DFT results

Within one-shot HSE06 on r2SCAN+rVV10 orbitals and geometries, a free-standing (111) film of 5 cation layers cut from monoclinic (P21/c) Hf0.5Zr0.5O2 (Hf and Zr in alternate planes, at -1.5% biaxial strain, bare) (remark: not checked against measurements; the k-mesh can miss a band edge) is found to have an electron affinity (EA) from the bulk conduction band minimum, higher-vacuum-level face of 2.59 eV and an electron affinity measured from the bulk EC to the lower of the two surface vacuum levels of 2.55 eV.
the gas-phase reaction Ir(allyl)(cod) + NH3 → Ir(NH2)(cod) + propene (cod: 1,5-cyclooctadiene) was studied in ωB97M-V//PBE0-D3(BJ) (remark: not checked against measurements; the saddle lies below the separated products; the barrier from the reactants' complex may be much higher), where its ΔH^‡ at 298 K for one step, referenced to isolated reactants equals 63.2 kJ/mol, its one-step free-energy barrier at T = 298 K and p = 1 bar, measured from the isolated reactants equals 110 kJ/mol, its one-step free-energy barrier at T = 500 K and p = 1 bar, measured from the isolated reactants equals 143 kJ/mol and its one-step free-energy barrier at T = 700 K and p = 1 bar, measured from the isolated reactants equals 175 kJ/mol.
Within transition-state theory on r2SCAN+rVV10, the etch step (*O)2SiF2 + CH3F(g) → (*O)SiF3 + *OCH3 (CH3F breaking the Si-O back bond) on amorphous SiO2 with an areal fluorine density of 4.1 atoms/nm² (central Si with r(Si–F) = 1.56, 1.58 Å and r(Si–O) = 1.60, 1.61 Å before reaction, scissile bond 1.61 Å, A_cell = 1.45 nm²) (remark: this method missed its lab check on barriers; one patch of a glass that a learned potential made; one site of one small amorphous model; the surface is metastable, as it has a lower form) is found to have a log₁₀[r(1 Torr, 25 °C)/s⁻¹] for reaction from the gas phase (r per free site) of -32.5, a log₁₀[r(1 Torr, 250 °C)/s⁻¹] for reaction from the gas phase (r per free site) of -17.7, a log₁₀[r(1 Torr, 600 °C)/s⁻¹] for reaction from the gas phase (r per free site) of -9.6, a log10 k (k in s⁻¹, reaction from the adsorbed state, 25 °C) of -28.3, a log10 k (k in s⁻¹, reaction from the adsorbed state, 250 °C) of -11.5 and a log10 k (k in s⁻¹, reaction from the adsorbed state, 600 °C) of -2.5.
the splitting of surface-bound Al(C2H5)2(acac) into Al(C2H5)2 and acac adsorbates on the IrAl(110) surface terminated by aluminum and iridium (acac: acetylacetonate) was studied in rev-vdW-DF2 (remark: the barrier may be far too high, as the path may not begin at the reactant's lowest pose), where its dTS(Al-O), breaking bond equals 3.55 Å, its transition-state imaginary-mode wavenumber with immobile slab atoms, sign dropped equals 34 cm^-1, its net atomic Bader charges summed over the adsorbate in the transition state equals -0.70 e and its ZPE correction to Ea,fwd equals -0.07 eV.
Within r2SCAN + spin-orbit coupling + Boltzmann transport with a constant mean free path, Li8 Pb3 (space group R-3m) (relaxed using the r2SCAN functional) (remark: not checked against measurements) is found to have a three-axis average of the transverse orbital MR at a field-mean free path product of 100 T nm of 0.99 %, a three-axis average of the transverse orbital MR at a field-mean free path product of 1000 T nm of 43 %, a relative resistivity change from orbital motion in a longitudinal magnetic field, averaged over three axes at Bℓ = 100 T nm of 0.44 % and a relative resistivity change from orbital motion in a longitudinal magnetic field, averaged over three axes at Bℓ = 1000 T nm of 20 %.
Within hybrid DFT (HSE06), a Si dangling bond (backed by three Si, a model of the Pb1 centre) near the interface of SiO2 on Si(001), model 2 (located in Si, interface 2 at a distance of 1.1 Å) (remark: one site in one model; this method failed its lab check) is found to have a (0/-1) charge transition level above the VBM of amorphous SiO2 of 4.85 eV and a depth of the (0/-1) defect level below the conduction band edge of amorphous SiO2 of 2.62 eV.
Within DFT (r2SCAN), Mn at the (11-21)[1-100] symmetric tilt grain boundary in hcp Ru (areal solute density 1.19 atoms/nm²) (remark: this method missed its lab check) is found to have a strongest-binding-site segregation energy, relative to the most stable site in bulk Ru (negative if bound) of -0.37 eV.
Within r2SCAN+rVV10, RuO4 adsorbed on a full inhibitor layer of butylamine (bound by BuNH2 → C4H10N* + ½ H2; 6.1 per nm²) on pristine Cu(111) (1.48 nm² periodic slab model) (remark: not checked against measurements; it binds more strongly between the inhibitors; the adsorbed precursor is ionized, so this holds only at about one per cell) is found to have a ΔE_ads for the molecularly adsorbed state (negative = stable) of -0.85 eV.
Within r2SCAN+rVV10, a top Ga atom (originally bonded to 5 F) carrying 2 Cl (the surface has 2 F fewer) on fivefold-coordinated site on GaF3(01-12) (in-plane supercell area: 2.01 nm2) (remark: a state may be metastable) is found to have a net Bader charge on the Ga atom of 2.07 e, a net Bader charge of all ligands of -1.07 e, an outward shift of the Ga atom of 0.20 Å, a shortest surface bond of the Ga atom of 1.88 Å and a number of bonds anchoring the gallium atom to the surface that remain of 4.
Within DFT (PBEsol), the band of the rock of CH3 bonded to Si (the highest in wavenumber of 3 such; 3 modes per cell) at the reacting site after the step N-H* + SiMe3Cl → N-SiMe3* + HCl on β-Si3N4(0001) with 6.0 NH2 and 6.0 NH per nm² (1.5 nm² cell) (remark: not checked against measurements; the product may have lower forms; rough, from few k-points) is found to have an in-plane IR intensity per cell (x + y) of 410 km/mol.
Within HSE06 on r2SCAN geometries, silicon-doped R3m InGaZnO4 with a dopant concentration of 3.1×10²¹ cm⁻³ (25% of the indium sites) (non-SOC calculation, crystal with distinct Ga and Zn layers, ordered array of charge-neutral dopants, undoped lattice constants from r2SCAN) (remark: not checked against measurements) is found to have a Fermi energy measured from the bottom of the conduction band for rigid filling of the undoped host bands with as many electrons of 2.006 eV and a rigid-band density of states at the Fermi level of the undoped host at the same electron concentration of 3.2e+21 per eV per cm³.
A P_i center in Ga1 P1 (charge 0, spin 1/2, about Cs symmetry, nucleus: Ga with 4 P at 2.33 to 2.41 Å, 2.78 Å from the atom with the most spin, mean of 2 alike) was studied in PBEsol on HSE06 geometries, where its Voronoi atomic spin population ρ equals 0.022 electrons.
Zn-site-doped ZnO (P63mc, [Ti]/([Ti]+[Zn]) = 2.78%, N_Ti = 1.2×10²¹ cm⁻³) (regularly spaced neutral dopants, constrained to the pristine r2SCAN cell, no SO coupling) was studied in HSE06 on r2SCAN geometries (remark: not checked against measurements), where its calculated Eg (undoped host) equals 2.514 eV.
the fcc Cu(111) / about 10 Å of melt-quenched Ta / fcc Cu(111) junction (mean of 3 small samples, listed from the bottom up, close-packed rows parallel, the two leads aligned) was studied in DFT (r2SCAN) (remark: this method missed its lab check; a learned potential made the glass; the film is partly ordered), where its rigid-separation work at the weakest cleavage plane equals 2.87 J m-2 and its relaxed work of separation at the weakest unrelaxed cut equals 2.61 J m-2.
the gas-phase reaction [GaMe2(OH)]2 → 2 GaMe2(OH) was studied in ωB97M-V//PBE0-D3(BJ) (remark: not checked against measurements), where its reaction enthalpy for dissociation at 298 K equals 176.4 kJ/mol, its Gibbs free energy change of the reaction at 298 K and 1 bar equals 114 kJ/mol, its Gibbs free energy change of the reaction at 500 K and 1 bar equals 71 kJ/mol and its Gibbs free energy change of the reaction at 700 K and 1 bar equals 29 kJ/mol.
The reaction Co(CO)4* → Co(CO)4(g) at the added Co atom (originally bonded to 3 Co) on Co(0001) with an adatom (in-plane supercell area: 1.31 nm2) was studied in r2SCAN+rVV10 (remark: not checked against measurements; a state may be metastable), where its E_des(etch product) equals 3.78 eV.
A B_i center in monoclinic HfO2 (charge +1, C1 symmetry, local vibrational mode: the highest of 2) was studied in RPBE at r2SCAN's lattice (remark: its lab check passed, but had no case like this), where its vibrational frequency in the harmonic approximation equals 1043 cm^-1.
Within HSE06 ΔSCF, an O atom (bonded to 4 Al at 1.77 to 2.28 Å; 4.8 Å into the amorphous Al2O3 from the interface) in a stack of Al2O3 on In-terminated InP(001) (remark: atoms' shifts narrowly missed their lab check; one small model of the interface) is found to have a ΔBE(O 1s) vs. the amorphous Al2O3 interior mean of -0.36 eV.
initially bare wurtzite ZnO(10-10), after adsorbing 0.7 HCl per nm² (1.34 nm² cell) was studied in r2SCAN+rVV10 (remark: from a provisional projection), where its average ICOHP of the H-O bonds for added H coordinated to 1 O equals -9.32 eV and its mean H-O bond order (ICOBI) for added H bonded to 1 O equals 0.79.
MoCp2(NH) adsorbed on Mo/N-terminated β-Mo2N(001) was studied in rev-vdW-DF2 (remark: the program warned about an electronic state; some starts fell apart, so it may be short-lived), where its net Bader charge of the adsorbate equals -0.98 e, its work-function difference between the surface with and without the adsorbate, one adsorbate per 1.62 nm² equals -0.67 eV and its upper end of the adsorbate's harmonic vibrational spectrum equals 3362 cm^-1.
Within PBEsol ΔSCF on r2SCAN+rVV10 geometries, a Cl atom (bonded to Zr, and to Al of the surface; Cl-Zr 2.58 Å, Cl-surface Al 2.29 Å) of intact adsorbed ZrCl4 on bare α-Al2O3 (0001) substrate (surface coverage 0.73 nm⁻²) (remark: its lab check passed, but had no case like this) is found to have a Cl 2p3/2 core-level binding energy (CLBE, from the surface's pre-adsorption vacuum level, aligned to one measured peak) of 205.07 eV.
the polar dissociation of an isolated Bi(OH)3 molecule to Bi(OH)2⁺ and OH⁻ by electron impact was studied in r2SCAN-D4//ωB97X-D3(BJ) (remark: not checked against measurements), where its reaction threshold energy from thermochemistry at 0 K equals 9.22 eV.
the reaction SiHF* → SiF* + H* on Ru/Si-terminated CsCl-type RuSi(110) was studied in RPBE//rev-vdW-DF2, where its activation energy (Ea) relative to the adsorbed reactant state equals 0.71 eV.
Within hybrid DFT (HSE06), an N vacancy near the interface of Si3N4 on the polar faces of GaN (3.7 Å into the amorphous Si3N4 from interface 1, the Ga face, (0001), of GaN against Si3N4, at a site bonded to 3 Si, Fermi level at the VBM of GaN, against N2 molecules) (remark: one site in one model; the defect moves or rebonds away from this site; includes a wider rearrangement of the stack; not converged with the cell's size; not checked against measurements) is found to have a formation energy of the 0 charge state of 0.90 eV.